Computed values

WC predicts that Mg2Y intermetallic (No. 194) has an energy of formation of 0.03 eV/atom.

rev-vdW-DF2 predicts that the lead ruthenium tantalum oxide Pb2RuTaO6 (No. 25) has an energy of formation of -1.81 eV/atom.

SevenNet-l3i5 (machine-learned potential) predicts that Pd2SbHg (No. 225) has an energy of formation of -0.24 eV/atom.

MACE-MPA-0 (machine-learned potential) gives Au2AsPO8 (C2) (remark: doubtful: it relaxed to a cell whose proportions differ from the given one's by over 8%) an energy of formation of -1.18 eV/atom.